Simulation summary

| Crystal | System | Method | Remark | Result |
|---|---|---|---|---|
| amorphous SiO2 with a surface OH concentration of 4.1 × 10¹⁴ cm⁻² | etch step (*O)Si(OH)3 + H2O(g) + H2O(g) → *OH + H2O(g) + Si(OH)4(g) (H2O breaking the last Si-O back bond, with a second H2O as the proton's relay; once the site has reacted with 1 H2O), at a site where one Si atom starts bonded to O at 1.61, O at 1.62, O at 1.63, O at 1.64 Å, 1.45 nm² cell | r2SCAN+rVV10 | one patch of a glass that a learned potential made; one site of one small amorphous model; the surface is metastable, as it has a lower form | zero-point correction to the activation barrier (from the adsorbed state) -0.06 eV; zero-point correction to the transition-state energy (relative to the separated reactants) 0.16 eV; zero-point correction to the co-adsorption energy of both molecules before reaction 0.21 eV; zero-point correction to the reaction energy (from the separated reactants to the separated products) -0.01 eV |
| otherwise clean Ge(001)-2×1 | reaction GeCl3* → GeCl2* + Cl* (decomposition of an adsorbed fragment; the group's Cl moves to a surface Ge atom that is two bonds from its site, and its Ge atom bonds to a surface Ge atom that is bonded to its site) at neighbouring atoms of two dimers in one row (Ge-GeCl3 and Ge-Cl), 2.56 nm² cell | r2SCAN+rVV10 | other bonds change too; the surface rearranged as it relaxed | zero-point correction to the activation barrier (from the start of the path) -0.02 eV; zero-point correction to the reaction energy 0.01 eV |